non-crystalline Se64Ge19As17 by r2SCAN with HSE06's shift (remark: a learned potential made the glass; this method failed a lab check: Tauc gap, between like materials) → computed Tauc band gap 1.76 eV
non-crystalline Hf0.61La0.39O0.92N0.59 by r2SCAN with HSE06's shift (remark: a learned potential made the glass) → computed Tauc band gap 3.47 eV, RI at 633 nm 2.340